| formula | space group | functional | result |
|---|---|---|---|
| Nb₅Ru intermetallic | Cmmm, orthorhombic | r²SCAN | theoretical electronic band gap 0.00 eV |
| famatinite Cu₃SbS₄ | - | GGA-PBEsol | DOS within ~0.4 eV of EF 0.324 states/eV per atom |